PBEsol gives neutral antisite Co on the Nb sublattice (next to 12 Co and 4 Nb) in trigonal Nb3Co8Al [P3m1] (supercell of 36 atoms) a N(E) within ~0.4 eV of E_F of 1.317 states/eV per atom, a spin polarization P close to the Fermi level of -16.88 %, a total magnetization of the cell of 14.77 Bohr magnetons and a maximum spin magnetic moment on a single atom of 1.263 Bohr magnetons.
r2SCAN+SOC gives Hg incorporated on the Zn sublattice (next to 4 Hf, 4 Y and 3 Zn) in rhombohedral Y2Hf3Zn2 [R3m] (1 of 8 replaced) a N(E) within ~0.4 eV of E_F of 0.667 states/eV per atom.